First-principles data

| formula | case | theory | remark | segregation energy from a substitutional site in bulk RuAl (negative if bound) [eV] |
|---|---|---|---|---|
| Si on an Al site at the Σ7 (321)[1̄11] symmetric tilt grain boundary of CsCl-structured RuAl | on an Al site at a distance of 1.3 Å from the grain boundary plane, 1 solute atom per 1.00 nm² of boundary | r2SCAN meta-GGA | not checked against measurements | 0.11 |